Compound; Space group; Case; Functional; Result
Ti8Si5Ge3; P2/m; +2% uniaxial strain along [001]; DFT-PBEsol; "unit-cell parameter a 4.296 Å; lattice parameter b 3.588 Å; unit-cell edge length c 15.40 Å; density ρ 5.201 g/cm3; mean nearest-neighbour distance 2.620 Å; shortest Si–X distance (X in the first shell) 2.588 Å"
Ta2NbSbO10; Pm; +1% [100] uniaxial strain; DFT-PBE; "unit-cell parameter a 3.932 Å; lattice parameter b 3.874 Å; unit-cell edge length c 13.11 Å; density ρ 6.127 g/cm3; mean nearest-neighbour distance 1.914 Å; shortest Ta–X distance (X in the first shell) 1.862 Å"